Computed values

Q: What does DFT-LDA give for wurtzite AlN with Zn on 16.7% of the cation sites and Hf on 16.7% of the cation sites ((0001) film at +1% biaxial strain, one quasi-random Al32Zn8Hf8N48 cell, uniform polarization reversal through the layered hexagonal structure) (remark: not checked against measurements)?
A: The ferroelectric switching energy barrier is 227.7 meV per formula unit, the energy of the polarization-reversed state with respect to the starting state, for a fixed dopant arrangement is -8.1 meV per formula unit and the spontaneous polarization Ps (half the switched charge along c) is 114.9 μC/cm².

Task: estimate the HSE06 on r2SCAN+rVV10 geometries result for polar orthorhombic (Pca21) Hf0.5Zr0.5O2 with Ba on 6.25% of the cation sites and W on 6.25% of the cation sites (stress-free, one quasi-random Hf14Zr14Ba2W2O64 cell, lowest unconstrained path found for polarization reversal in 32 formula units) (remark: not checked against measurements).
Answer: ferroelectric switching energy barrier 1.0 meV per formula unit

Task: estimate the DFT (r2SCAN) result for Hf₀.₅Zr₀.₅O₂:Lu (Pca2₁, 6.25% cation-site substitution, 1.56% of O sites vacant for charge balance) ((001) epitaxial film, biaxial strain of 0%, alloy modelled by one Hf₁₅Zr₁₅Lu₂O₆₃ SQS, spatially uniform switching via a tetragonal structure) (remark: not checked against measurements).
Answer: ferroelectric switching energy barrier 49.8 meV per formula unit, energy of the polarization-reversed state with respect to the starting state, for a fixed dopant arrangement 11.0 meV per formula unit and spontaneous polarization Ps (half the switched charge along c) 47.7 μC/cm²

Task: estimate the HSE06 on r2SCAN+rVV10 geometries result for polar orthorhombic (Pca21) HfO2 with Ca on 3.12% of the cation sites and Mo on 3.12% of the cation sites (stress-free, one quasi-random Hf30CaMoO64 cell, lowest unconstrained path found for polarization reversal in 32 formula units) (remark: not checked against measurements).
Answer: ferroelectric switching energy barrier 34.9 meV per formula unit

Task: estimate the HSE06 on r2SCAN+rVV10 geometries result for HfO₂:In (Pca2₁, 6.25% cation-site substitution, 1.56% of O sites vacant for charge balance) ((001) epitaxial film, biaxial strain of +2%, alloy modelled by one Hf₃₀In₂O₆₃ SQS, spatially uniform switching via a tetragonal structure) (remark: not checked against measurements; the path passes a structure below both polar states; the tetragonal structure is no minimum here, so the path may pass by others).
Answer: ferroelectric switching energy barrier 51.5 meV per formula unit

Q: What does DFT (PBEsol) give for polar orthorhombic (Pca21) HfO2 with Y on 12.5% of the cation sites and compensating vacancies on 3.12% of the O sites, with the dopants clustered on neighbouring sites (stress-free, Hf28Y4O62 cell, lowest unconstrained path found for polarization reversal in 32 formula units) (remark: not checked against measurements)?
A: The ferroelectric switching energy barrier is 23.7 meV per formula unit.

Q: What does r2SCAN+rVV10 give for polar orthorhombic (Pca21) ZrO2 with La on 3.12% of the cation sites and V on 3.12% of the cation sites (stress-free, one quasi-random Zr30LaVO64 cell, uniform polarization reversal through the tetragonal structure) (remark: not checked against measurements)?
A: The ferroelectric switching energy barrier is 19.9 meV per formula unit, the energy of the polarization-reversed state with respect to the starting state, for a fixed dopant arrangement is -9.6 meV per formula unit and the spontaneous polarization Ps (half the switched charge along c) is 47.3 μC/cm².

Q: What does DFT-LDA give for cation-codoped polar orthorhombic Hf₀.₅Zr₀.₅O₂ containing Mg (6.25% of cation sites) and W (6.25% of cation sites) (fully relaxed, one Hf₁₄Zr₁₄Mg₂W₂O₆₄ SQS, lowest unconstrained polarization switching pathway found for 32 f.u.) (remark: not checked against measurements)?
A: The ferroelectric switching energy barrier is 36.7 meV per formula unit.

Q: What does DFT (r2SCAN) give for wurtzite GaN alloyed with Be and Hf at 25% and 25% of the cation sites, respectively (zero stress, one Ga₂₄Be₁₂Hf₁₂N₄₈ SQS supercell, coherent switching path through the planar layered-hexagonal structure) (remark: not checked against measurements)?
A: The ferroelectric switching energy barrier is 223.2 meV per formula unit, the energy of the polarization-reversed state with respect to the starting state, for a fixed dopant arrangement is 14.4 meV per formula unit and the spontaneous polarization Ps (half the switched charge along c) is 109.5 μC/cm².

Q: What does DFT-LDA give for orthorhombic Pca2_1 HfO₂:Sr (3.12% of cation sites) with compensating vacancies on 1.56% and additional uncompensated vacancies on 3.12% of the O sites (unstressed, a single quasi-random Hf₃₁SrO₆₁ supercell, uniform P reversal in which polar and spacer layers trade places) (remark: not checked against measurements)?
A: The ferroelectric switching energy barrier is 69.3 meV per formula unit, the energy of the polarization-reversed state with respect to the starting state, for a fixed dopant arrangement is 34.5 meV per formula unit and the spontaneous polarization Ps (half the switched charge along c) is 51.3 μC/cm².

Q: What does DFT (PBEsol) give for polar orthorhombic (Pca21) Hf0.5Zr0.5O2 with Mg on 3.12% of the cation sites and compensating vacancies on 1.56% of the O sites ((001) film at +3% biaxial strain, one quasi-random Zr16Hf15MgO63 cell, uniform polarization reversal with oxygen crossing the cation planes, through Pbcm) (remark: not checked against measurements)?
A: The ferroelectric switching energy barrier is 155.5 meV per formula unit, the energy of the polarization-reversed state with respect to the starting state, for a fixed dopant arrangement is 0.6 meV per formula unit and the spontaneous polarization Ps (half the switched charge along c) is 71.6 μC/cm².

Task: estimate the DFT-LDA result for wurtzite AlN with Mg on 8.33% of the cation sites and Si on 8.33% of the cation sites ((0001) film at +3% biaxial strain, one quasi-random Al40Mg4Si4N48 cell, uniform polarization reversal through the layered hexagonal structure) (remark: not checked against measurements).
Answer: ferroelectric switching energy barrier 175.1 meV per formula unit, energy of the polarization-reversed state with respect to the starting state, for a fixed dopant arrangement 2.2 meV per formula unit and spontaneous polarization Ps (half the switched charge along c) 120.9 μC/cm²